{"compound": "WNi2Si3", "space_group": "Pmc2_1", "method": "PET-OMat-S (machine-learned potential)", "GH [GPa]": 90.94, "Young's modulus (Voigt–Reuss–Hill average) [GPa]": 233.8, "ω_max(Γ) of the simulation cell [1/cm]": 438.5, "νH": 0.285, "polycrystalline longitudinal sound velocity [km/s]": 6.085, "speed of sound (shear waves, polycrystal) [km/s]": 3.335}
{"compound": "Mg4AgGa5", "space_group": "P4/mmm", "method": "PET-MAD-S 1.6 (machine-learned potential)", "GH [GPa]": 18.67, "Young's modulus (Voigt–Reuss–Hill average) [GPa]": 50.62, "elastic stiffness coefficient c11 [GPa]": 88.98, "elastic stiffness coefficient c12 [GPa]": 33.87, "elastic stiffness coefficient c13 [GPa]": 47.17, "elastic stiffness coefficient c33 [GPa]": 94.88}
{"compound": "In3Ga2AlP4Sb2", "space_group": "Cm", "method": "PET-MAD-S 1.6 (machine-learned potential)", "GH [GPa]": 31.29, "Young's modulus (Voigt–Reuss–Hill average) [GPa]": 79.83, "ω_max(Γ) of the simulation cell [1/cm]": 406.0, "mixing enthalpy with respect to Cm In5AlP4Sb2 and Cm Ga5AlP4Sb2 [meV per atom]": 23.19, "νH": 0.275, "empirical-model Hv [GPa]": 4.725}
{"compound": "Ti2WP2", "space_group": "P4/mbm", "method": "PET-OMAD-S (machine-learned potential)", "GH [GPa]": 101.2, "Young's modulus (Voigt–Reuss–Hill average) [GPa]": 256.6, "elastic stiffness coefficient c11 [GPa]": 305.6, "elastic stiffness coefficient c12 [GPa]": 127.1, "elastic stiffness coefficient c13 [GPa]": 128.4, "elastic stiffness coefficient c33 [GPa]": 274.2}
{"compound": "PbCd3SeS3", "space_group": "Cm", "method": "HSE06", "GH [GPa]": 11.72, "Young's modulus (Voigt–Reuss–Hill average) [GPa]": 31.52, "mixing enthalpy with respect to Cm PbCd3S4 and Cm PbCd3Se4 [meV per atom]": -1.156, "νH": 0.345, "polycrystalline longitudinal sound velocity [km/s]": 3.014, "speed of sound (shear waves, polycrystal) [km/s]": 1.465}
{"compound": "Sc4PdCu2Ga", "space_group": "R-3m", "method": "PET-OMat-S (machine-learned potential)", "GH [GPa]": 38.14, "Young's modulus (Voigt–Reuss–Hill average) [GPa]": 100.3, "elastic stiffness coefficient c11 [GPa]": 149.0, "elastic stiffness coefficient c12 [GPa]": 68.01, "elastic stiffness coefficient c13 [GPa]": 53.76, "elastic stiffness coefficient c33 [GPa]": 162.6}
{"compound": "V2WGe6", "space_group": "C222", "method": "MACE-MPA-0 (machine-learned potential)", "GH [GPa]": 110.4, "Young's modulus (Voigt–Reuss–Hill average) [GPa]": 271.5, "ω_max(Γ) of the simulation cell [1/cm]": 267.9, "νH": 0.230, "polycrystalline longitudinal sound velocity [km/s]": 5.919, "speed of sound (shear waves, polycrystal) [km/s]": 3.507}
{"compound": "Ti4Rh4AsP3", "space_group": "P-43m", "method": "HSE06", "GH [GPa]": 68.97, "Young's modulus (Voigt–Reuss–Hill average) [GPa]": 184.8, "mixing enthalpy with respect to F-43m TiRhAs and F-43m TiRhP [meV per atom]": 4.184, "νH": 0.339, "polycrystalline longitudinal sound velocity [km/s]": 6.450, "speed of sound (shear waves, polycrystal) [km/s]": 3.181}
{"compound": "Y3GaSe6", "space_group": "Cmc2_1", "method": "MACE-MPA-0 (machine-learned potential)", "GH [GPa]": 22.97, "Young's modulus (Voigt–Reuss–Hill average) [GPa]": 59.56, "ω_max(Γ) of the simulation cell [1/cm]": 236.0, "νH": 0.296, "polycrystalline longitudinal sound velocity [km/s]": 3.958, "speed of sound (shear waves, polycrystal) [km/s]": 2.129}
{"compound": "GaSi3C3N", "space_group": "Pm", "method": "PBEsol", "GH [GPa]": 162.5, "Young's modulus (Voigt–Reuss–Hill average) [GPa]": 389.4, "νH": 0.198, "empirical-model Hv [GPa]": 24.54, "polycrystalline longitudinal sound velocity [km/s]": 10.35, "speed of sound (shear waves, polycrystal) [km/s]": 6.354}
{"compound": "3R-CuInO2", "method": "HSE06", "GH [GPa]": 41.04, "Young's modulus (Voigt–Reuss–Hill average) [GPa]": 112.0, "elastic stiffness coefficient c11 [GPa]": 193.9, "elastic stiffness coefficient c12 [GPa]": 80.18, "elastic stiffness coefficient c13 [GPa]": 102.1, "elastic stiffness coefficient c33 [GPa]": 344.0}
{"compound": "Ba2CN2I2", "space_group": "C2/m", "method": "PET-OMAD-S (machine-learned potential)", "GH [GPa]": 8.12, "Young's modulus (Voigt–Reuss–Hill average) [GPa]": 22.25, "νH": 0.370, "polycrystalline longitudinal sound velocity [km/s]": 2.903, "speed of sound (shear waves, polycrystal) [km/s]": 1.318, "Debye temperature ΘD from the average sound velocity [K]": 144.2}